{"formula": "3C-silicon carbide", "sg": "F4̄3m", "case": "Sn dopant on a C site, defect charge +2, spin moment 2 μB, concentration 1·10²⁰ cm⁻³, RTA solution at T = 300 K, neglecting scattering by free electrons and holes", "xc": "PBEsol (partly with r2SCAN force constants) + T-matrix and Boltzmann transport", "remark": "the same calculation in r2SCAN missed its lab check on dopants that give free carriers; the defect's scattering is probably a little low; leaves out scattering by the defect's spin or reorientation; may not be converged in the phonon mesh; rough, as its electronic state depends on the k-points", "phonon frequency (below which 50% of the heat is carried) [THz]": 2.0, "phonon mean free path (below which 50% of the heat is carried) [nm]": 670}
{"formula": "wurtzite zinc oxide", "case": "B dopant on an O site, defect charge +3, off-center B resembling an interstitial next to a vacancy, scattering by free carriers excluded, 1e20 defects per cm³, at 300 K within the RTA", "xc": "PBEsol (partly with r2SCAN force constants) + T-matrix and Boltzmann transport", "remark": "the same calculation in r2SCAN missed its lab check on dopants that give free carriers; the defect's scattering is probably a little low; from a small supercell, whose images affect the defect strongly; the force constants are rough", "phonon frequency (below which 50% of the heat is carried) [THz]": 1.5, "phonon mean free path (below which 50% of the heat is carried) [nm]": 82}
{"formula": "ZB gallium arsenide", "case": "Cr dopant on a Ga site, charge state 0, 3 unpaired spins, defect concentration 1e20 cm⁻³, at 300 K in the relaxation time approximation", "xc": "PBEsol (partly with r2SCAN force constants) + T-matrix and Boltzmann transport", "remark": "the same calculation in r2SCAN missed its lab check; leaves out scattering by the defect's spin or reorientation; rough, as its electronic state depends on the k-points", "phonon frequency (below which 50% of the heat is carried) [THz]": 2.3, "phonon mean free path (below which 50% of the heat is carried) [nm]": 57}
{"formula": "cubic boron arsenide", "case": "Cl interstitial defect, charge state +1, free-carrier scattering neglected, defect concentration 1 × 10²⁰ cm⁻³, T = 300 K, RTA", "xc": "r2SCAN + T-matrix and Boltzmann transport", "remark": "this method missed its lab check on dopants that give free carriers; rough, as an atom is too loosely held to be harmonic", "phonon frequency (below which 50% of the heat is carried) [THz]": 3.1, "phonon mean free path (below which 50% of the heat is carried) [nm]": 290}